First-principles data

formula; symmetry; case; theory; remark; result
cubic SiC; F-43m; in tension along [210], other stresses relaxed; r2SCAN; on a k-mesh that may miss the band edges; "theoretical band gap at 27.5% tensile strain 0.00 eV; theoretical band gap at 30% tensile strain 0.00 eV; theoretical band gap at 32.5% tensile strain 0.00 eV; theoretical band gap at 35% tensile strain 0.00 eV"
tetragonal SiO2; P41212; α-cristobalite structure, in tension along [100], other stresses relaxed; r2SCAN; on a k-mesh that may miss the band edges; "theoretical band gap at 0% tensile strain 6.36 eV; theoretical band gap at 1% tensile strain 6.33 eV; theoretical band gap at 2.5% tensile strain 6.29 eV; theoretical band gap at 5% tensile strain 6.21 eV; theoretical band gap at 6.2% tensile strain 6.17 eV; theoretical band gap at 6.9% tensile strain 6.15 eV"
cubic AlN; F-43m; in shear on (111) along [-1-12], other stresses relaxed; r2SCAN; "past the first instability in r2SCAN; on a coarse k-mesh that may miss the band edges"; energy gap Eg at the strain of maximum r2SCAN stress 2.34 eV